Simulation summary

Formula & Space group & Method & Remark & Result \\
\hline
ZnAlAsS & R3m & MACE-MPA-0 (machine-learned potential) & - & mean atomic volume 21.9 Å³ per atom \\
Pt1 S3 Sn1 Te1 & P3m1, no. 156 & HSE06+D3(BJ) & without LO-TO splitting & ω_max(Γ) 344 cm^-1 \\
Pb2Te3 & R-3m & rev-vdW-DF2 & - & mean atomic volume 33.8 Å³ per atom \\
Cd6Se5Te & P3m1 & HSE06 hybrid DFT & - & calculated minimum direct band gap 0.901 eV \\